We ran PBEsol on r2SCAN geometries on interstitial Sb in amorphous Ru50Ti50 (geometry-optimized from the largest cavities, site average) (remark: the same calculation in r2SCAN missed its lab check; a learned potential made the glass; single hops understate the barrier to diffusion) and found that its Em of the easiest single hop is 0.93 eV. We ran PBEsol on r2SCAN geometries on interstitial La in amorphous Mo2C (geometry-optimized from the largest cavities, site average) (remark: the same calculation in r2SCAN missed its lab check; a learned potential made the glass; a lower path may be missing; single hops understate the barrier to diffusion) and found that its Em of the easiest single hop is 2.83 eV and its solution energy at the transition state of the lowest-barrier hop (bulk La reference) is 4.10 eV. We ran r2SCAN on interstitial Mg in amorphous Hf41Si11N48 (geometry-optimized from the largest cavities, site average) (remark: this method missed its lab check; a learned potential made the glass; single hops understate the barrier to diffusion) and found that its Em of the easiest single hop is 1.34 eV and its solution energy at the transition state of the lowest-barrier hop (bulk Mg reference) is 1.81 eV. We ran r2SCAN on interstitial B in amorphous Ta50C25N25 (geometry-optimized from the largest cavities, site average) (remark: this method missed its lab check; a learned potential made the glass; single hops understate the barrier to diffusion) and found that its Em of the easiest single hop is 1.08 eV and its solution energy at the transition state of the lowest-barrier hop (bulk B reference) is 1.11 eV.